Calculations on the band of the O-H stretch of hydrogen-bonded OH bonded to two Al and Hf (the lower in wavenumber of 2 such; one mode per cell) at the reacting site after the step O-HfCl3* + H2O → O-HfCl2(OH)* + HCl (earlier: HfCl4 binds at O-H and loses Cl as HCl) on (0001)-oriented α-Al2O3 with a hydroxylated surface (15.3 bridging OH sites/nm²) (cell covering 1.4 square nanometres) with r²SCAN+rVV10 (remark: such values missed their lab check in r2SCAN+rVV10; the product may have lower forms) yield a harmonic wavenumber of 3379 cm-1 and a harmonic wavenumber with D in place of H of 2461 cm-1. Calculations on C(O)–H(i) in hafnium(IV) oxide [Pca2_1] (charge -3, at a 4-fold site of O, C1 symmetry, local vibrational mode: the 2nd highest of 4) with RPBE at r²SCAN's lattice yield a harmonic wavenumber of 1242 cm-1. With RPBE at r²SCAN's lattice, we obtain for B(Ga)–Vac(Ga) in gallium mononitride (charge -3, C1 symmetry, local vibrational mode: the 3rd highest of 6 found about its light atoms, in a phonon gap) (remark: its lab check passed, but had no case like this; the defect has a further local mode, which wasn't calculated; further local modes may be missing) a harmonic wavenumber of 527 cm-1. With r2SCAN, we obtain for a C(Si) center in α-quartz silicon(IV) oxide (charge 0, C2 symmetry, local vibrational mode: the 3rd highest of 6, in a phonon gap) (remark: its lab check passed, but had no case like this) a harmonic wavenumber of 980 cm-1 and a harmonic wavenumber (¹³C in place of ¹²C at the defect's C) of 962 cm-1.